DFT results

- Sc4Sn3O12 [P-1], carriers: electrons: HSE06 with spin-orbit coupling where it matters, at 300 K HSE06 electron DOS mass 0.49 m₀